Calculated properties

LAK on r²SCAN geometries run on amorphous InGaZnO4 of low density (4.75 g/cm³), O atom (neighbours Zn at 1.97 Å (which has 3 O), Zn at 2.06 Å (4 O), In at 2.13 Å (5 O), In at 2.28 Å (5 O); 5.88 Å from the defect) at an O vacancy (charge +1; the missing O was bonded to 2 In, 1 Ga and 1 Zn; nearest metals Ga at 1.9 Å, Zn at 2.4 Å, In at 2.7 Å, In at 2.8 Å and Zn at 3.4 Å) (remark: a learned potential made the glass; this form is never the stable one in HSE06) finished: s-orbital spin population in the atom's PAW sphere = 0.006 electrons, p-orbital spin population in the atom's PAW sphere = 0.077 electrons
r²SCAN+rVV10 run on aniline adsorbed on bare rutile TiO2(110), coverage 0.87 per nm², intact (remark: depends on the slab's thickness) finished: ΔE_ads (negative means binding) = -1.77 eV